Calculated properties

MACE-MPA-0 (machine-learned potential) gives monoclinic ordered Ba$_{1.5}$Sr$_{0.5}$SnS$_{4}$ in C2, No. 5 an isotropic aggregate V$_{S}$ of 1.921 km/s and a θ$_{D}$ from elastic constants of 204.1 K.
rSCAN gives cubic ordered Hf$_{0.5}$Ti$_{0.5}$Ru in Fm$\bar{3}$m, No. 225 (+2.4% equibiaxial strain in (001), other strain components zero) a density of states within about 0.2 eV of the Fermi energy of 0.197 states/eV per atom.
DFT-r2SCAN predicts that NaBrF2 in P63/mmc (at 16 GPa) (remark: doubtful) has an average high-frequency dielectric constant of 2.690 and an isotropically averaged refractive index n(λ → ∞) of 1.640.
DFT-r2SCAN predicts that monoclinic ScAuCs$_{2}$H$_{6}$ in Cm, No. 8 has an E$_{f}$ of -0.32 eV per atom.
r2SCAN+rVV10 predicts that monoclinic PbH$_{4}$ in C2/c, No. 15 (P = 8 GPa) (remark: without LO-TO splitting) has a highest Γ-point phonon frequency of 4241 cm^-1.
LAK gives tetragonal CuNi$_{2}$Hf in I4/mmm, No. 139 an E$_{f}$ of -0.27 eV per atom.
r2SCAN+D3(BJ) gives triclinic SbBr$_{3}$ (antimony tribromide) in P$\bar{1}$, No. 2 (P = 4 GPa) a calculated minimum direct band gap of 2.258 eV.
r2SCAN+D3(BJ) predicts that orthorhombic ordered TiNbSe$_{0.5}$S$_{0.5}$ in Imma, No. 74 (remark: without LO-TO splitting) has a highest Γ-point phonon frequency of 334 cm^-1.
G0W0+BSE gives NaLiAl2O4 in R-3m (1 + 1 superlattice) a lowest direct exciton binding energy of 0.879 eV, an energy of the lowest optically active exciton of 7.746 eV and a refractive index at 589 nm including excitonic effects of 1.746.
PET-OMat-S (machine-learned potential) gives tetragonal ordered Rb$_{0.5}$Na$_{0.5}$MgAs in P4mm, No. 99 a minimum optical phonon frequency ω$_{min}$ at the Γ point (imaginary modes negative) of 68.48 cm^-1.
DFT-PBEsol gives rhombohedral Al$_{3}$In$_{4}$As$_{2}$Sb$_{5}$ in R3m, No. 160 an E$_{f}$ of -0.11 eV per atom.
DSH gives 3R-WS2 in R3m (+3.6% uniaxial strain along [11-20], other dimensions held) a calculated band gap E$_{g}$ of 1.41 eV. As measured, unstrained WS2 (3R, R3m) has an optical gap of 2.07 eV.
PBEsol+DMFT gives monoclinic Ga$_{3}$CuIn$_{2}$O$_{6}$ in C2/m, No. 12 (-1.5% (001) biaxial strain) a largest local d moment surviving at long times in the paramagnet of 0.013 μ_B, a max. d-shell μ$_{inst}$ of 0.306 μ_B and an effective mass enhancement of 1.001.
PET-OMAD-S (machine-learned potential) gives cubic ordered Cs$_{0.5}$Rb$_{0.5}$VN$_{2}$ in F$\bar{4}$3m, No. 216 (under uniaxial strain of +1% in the [110] direction) (remark: without LO-TO splitting) a highest Γ-point phonon frequency of 1053 cm^-1.
r2SCAN-L predicts that hexagonal HfGe$_{2}$ (hafnium digermanide) in P6$_{2}$22, No. 180 has a calculated band gap E$_{g}$ of 0.00 eV. In the lab, HfGe2 (Cmcm) shows a band gap of 0 eV (a metal, no gap).
SCAN predicts that trigonal Ag$_{2}$LaSrAs$_{2}$ in P$\bar{3}$m1, No. 164 has a density of states within about 0.2 eV of the Fermi energy of 0.360 states/eV per atom.